V_O near the a-ZrO2/a-Al2O3 interface, at a depth of 0.1 Å in amorphous Al2O3 from interface 1 by DFT-r2SCAN (remark: one site in one model; the glass itself may hold the carrier; the defect moves or rebonds away from this site; a lower structure may be missing; the same calculation in HSE06 missed its lab check) → +2/+1 trap level above the valence band edge of amorphous ZrO2 3.65 eV
V_O near the a-ZrO2/a-SiO2 interface, at a depth of 0.3 Å in amorphous ZrO2 from interface 1 by DFT-HSE06 (remark: one site in one model; a lower structure may be missing; this method missed its lab check) → +2/0 trap level above the valence band edge of amorphous ZrO2 3.30 eV